Computed values

WMo2S5Te (space group P3m1), Sb replacing Te, 1 in 7; vdW-DF2 (remark: doubtful: the moment doesn't fit the electron count, so bands are partly filled on this k-mesh); net spin magnetization integrated over the cell 0.554 μB; highest spin moment of any atom 0.065 μB
K5H3F2 (space group C2/m), (110) face, 14.6 Å film; vdW-DF2 (remark: doubtful: it includes the strain energy of another functional's geometry); surface energy σ 0.5 J m⁻²
In6N3PAs2 (space group Cm), O replacing N (site 2 of 3), 1 in 9; r²SCAN; lattice parameter along the a axis 14.58 angstrom; cell length b 3.900 angstrom; lattice constant c 9.290 angstrom; average distance from the dopant site to its 4 nearest neighbors 2.497 angstrom; relative change in mean atomic volume 1.492 %
BaAuCu (space group P-6m2); LDA (remark: doubtful); electronic density of states near the Fermi level (within about 0.4 eV) 0.399 states/eV per atom
Ti2TaFe (space group P4/mmm); r²SCAN; electronic density of states near the Fermi level (within about 0.2 eV) 0.748 states/eV per atom; mean carrier speed at the Fermi energy 3.557 10⁵ m/s
Fe2Co4Pd3Pt3 (space group Cm); EAM (force field); G_H 61.62 GPa; Hill Young's modulus E_H 168.0 GPa; ω_max(Γ) of the simulation cell 276.3 cm^-1; ν_VRH 0.363; v_L (polycrystal) 4.650 km s⁻¹; transverse acoustic velocity v_T in polycrystalline form 2.156 km s⁻¹
Ge2Te3 (space group P-31m); HSE; electronic density of states near the Fermi level (within about 0.2 eV) 0.306 states/eV per atom
baddeleyite-type TaNO, Au replacing Ta, 1 in 8; optB88-vdW (remark: doubtful: it includes the strain energy of another functional's geometry); ΔE_sub 10.4 eV